Formula; Symmetry; System; Theory; Mean atomic volume [Å3/atom]
Pb3S3Se2Sn2; R3m, no. 160; external pressure of 2 GPa; r²SCAN; 26